Calculated properties

## triclinic CuIrF6 (P-1)
r2SCAN+U results
sizes of spin moments (with spin-orbit coupling, Cu): 0.79 μB
net spin moment (with spin-orbit coupling): 1.82 μB per formula unit

## Cs2CaCe2S6 (C2/m)
r2SCAN+rVV10 results
mean Bader basin volume (Cs): 38.0 Å³
mean Bader basin volume (Ca): 13.7 Å³
mean Bader basin volume (Ce): 18.5 Å³
mean Bader basin volume (S): 34.5 Å³

## monoclinic Na3Pa2TaN6 (C2/m)
r2SCAN + SOC results
valence spin splitting: 0.00 meV
valence spin splitting coefficient α: 0.00 eV Å
conduction spin splitting: 0.00 meV
conduction spin splitting coefficient α: 0.00 eV Å

## monoclinic La2Ir3Al9 (C2/c)
DFT (r2SCAN) results
electrons per atom (filled shells, Al 3p): 2.1
band centre from the Fermi level (filled shells, Al 3p): -3.43 eV

## monoclinic La3Au8Ge3 (C2/m)
DFT (r2SCAN) results
states at the Fermi level per eV per atom of its element (La 5d): 0.57
states at the Fermi level per eV per atom of its element (La 4f): 0.095
states at the Fermi level per eV per atom of its element (Au 5d): 0.089
states at the Fermi level per eV per atom of its element (Ge 4s): 0.039
states at the Fermi level per eV per atom of its element (Ge 4p): 0.45

## orthorhombic Pd2AuAl2 (Cmc21)
DFT (r2SCAN) results
mean Bader charge (Pd): -1.18 e
mean Bader charge (Au): -1.39 e
mean Bader charge (Al): 1.87 e

## Sc2ZnGa2 (P4/mbm)
DFT (r2SCAN) results
interband ε2 (0.5 eV): 34
interband ε2 (0.75 eV): 27
interband ε2 (1 eV): 33
interband ε2 (1.25 eV): 30
interband ε2 (1.5 eV): 26
interband ε2 (2 eV): 18

## Ca3Cu4Ga2 (C2/m)
DFT (r2SCAN) results
absorption of a small sphere in water (400 to 700 nm): 27 μm²/μm³
absorption of a small sphere in water (700 to 1350 nm): 5.1 μm²/μm³

## orthorhombic YZr2RhPt2Zn3 (Amm2)
DFT (r2SCAN) results
unscreened plasma energy of free electrons: 3.61 eV
least unscreened plasma energy over polarisations: 3.15 eV
lowest plasmon: 14.48 eV
sunlight absorbed by an opaque piece: 41 %
daylight through a 10 nm film: 25 %
width of hyperbolic range: 0.00 eV

## tetragonal La6ZnGe (I4/mmm)
DFT (r2SCAN) results
resistivity times mean free path along worst axis: 39.5 ×10⁻¹⁶ Ω m²

## trigonal Ra3CaSn2O6 (P-3m1), 119Sn Mössbauer effect
DFT (r2SCAN) results
isomer shift against CaSnO3 or SnO2 (Sn): 1.79 mm/s
quadrupole splitting (Sn): 2.02 mm/s
field gradient Vzz (Sn): -24.4 ×10²¹ V/m²
field gradient's asymmetry (Sn): 0.00

## rhombohedral Na4Ac3SbS8 (R-3m)
r2SCAN+rVV10 results
mean electron effective mass: 0.46 m_e